[PBEsol+DMFT at 600 K, paramagnetic] MoFeCa2O6 (P-1), double counting: following, kelvin: 600: paramagnetic bandgap E_g calculated with DMFT = 0.0 eV, maximum single-axis long-lived local moment of the paramagnetic phase from DMFT = 4.70 Bohr magnetons, largest equal-time local moment along one axis in DMFT = 4.70 Bohr magnetons
[PBEsol+DMFT at 600 K, paramagnetic] MoNi2O4 (Fd-3m), double counting: following, bands: pbesol, kelvin: 600: paramagnetic bandgap E_g calculated with DMFT = 1.4 eV, maximum single-axis long-lived local moment of the paramagnetic phase from DMFT = 1.87 Bohr magnetons, largest equal-time local moment along one axis in DMFT = 2.12 Bohr magnetons
[PBEsol+DMFT at 600 K, paramagnetic] La3PdAlS7 (P63), double counting: following, bands: pbesol, kelvin: 600: paramagnetic bandgap E_g calculated with DMFT = 0.0 eV, DMFT mass enhancement = 1.10, linear specific-heat coefficient γ (DMFT, per f.u.) = 4.5 mJ/(mol K²), maximum single-axis long-lived local moment of the paramagnetic phase from DMFT = 0.11 Bohr magnetons, largest equal-time local moment along one axis in DMFT = 0.86 Bohr magnetons
[PBEsol+DMFT at 600 K, paramagnetic] RuBaKH6 (I-4m2), double counting: following, bands: pbesol, kelvin: 600: paramagnetic bandgap E_g calculated with DMFT = 1.2 eV, maximum single-axis long-lived local moment of the paramagnetic phase from DMFT = 1.05 Bohr magnetons, largest equal-time local moment along one axis in DMFT = 1.49 Bohr magnetons